Compound  Symmetry  Theory  Result
Ti₁₀Sn₃Sb₃  P6̄2m  r²SCAN  average QTAIM atomic volume of Ti 13.3 Å3; average QTAIM atomic volume of Sn 27.9 Å3; average QTAIM atomic volume of Sb 28.6 Å3
Ca₃LaZn₄  P4/mmm  r²SCAN  optical reflectivity R at 450 nm 55 %; optical reflectivity R at 550 nm 65 %; optical reflectivity R at 633 nm 58 %; optical reflectivity R at 650 nm 57 %
ZrTa2Mn3  P4/mmm  r²SCAN  real part of the dielectric constant at a wavelength of 633 nm 18; imaginary part of the dielectric function at 633 nm 31
ZnBeSe2  P-4m2  r²SCAN  EFG V_zz (Zn) -1.78 ×10²¹ V/m²; η of the EFG at Zn 0.00; abs(C_Q) for Zn 5.24 MHz; frequency of the uppermost Zn NQR line 1.57 MHz; EFG V_zz (Be) 0.094 ×10²¹ V/m²; η of the EFG at Be 0.00
CaTi₄Rh₅  P4/mmm  r²SCAN  imaginary part of the interband dielectric function at 0.5 eV 100; imaginary part of the interband dielectric function at 0.75 eV 52; imaginary part of the interband dielectric function at 1 eV 28; imaginary part of the interband dielectric function at 1.25 eV 25; imaginary part of the interband dielectric function at 1.5 eV 21; imaginary part of the interband dielectric function at 2 eV 14
MgZr₄Zn  P4/mmm  r²SCAN  Zr 4d projected DOS at the Fermi level (states/eV per Zr atom) 1.11; Zn 3d projected DOS at the Fermi level (states/eV per Zn atom) 0.023
CuInHfTe₃  P2₁/m  r2SCAN+rVV10  volume 28.1 A^3/atom
Pt₆AlSn  P4/mmm  r²SCAN  theoretical E_gap 0.00 eV